Simulation summary

formula	case	functional	mean separation of the defect's boron atom from 3 neighbouring oxygen atoms [Å]	shortest F–Mg bond length at the defect [Å]
rocksalt magnesia	F substituting for O paired with B substituting for Mg (F(O)–B(Mg)), defect charge +1, Cs point symmetry	HSE06 at r²SCAN's lattice	1.528	1.998